Simulation summary

| Compound | Symmetry | System | Theory | Remark | Ballistic conductance per area (across the (001) plane) [×10¹⁵ S/m²] | Ballistic conductance per area (across the (100) plane) [×10¹⁵ S/m²] | Ballistic conductance per area (across the (010) plane) [×10¹⁵ S/m²] | Ballistic conductance per area (across the (110) plane) [×10¹⁵ S/m²] | Ballistic conductance per area (across the (101) plane) [×10¹⁵ S/m²] | Ballistic conductance per area (across the (011) plane) [×10¹⁵ S/m²] |
|---|---|---|---|---|---|---|---|---|---|---|
| Sr₂Bi₃ | Pnna, #52 | r2SCAN-relaxed structure, c < b < a | hybrid DFT (HSE06) | without dispersion, so weakly bound layers or chains may lie too far apart | 0.223 | 0.0754 | 0.232 | 0.215 | 0.207 | 0.195 |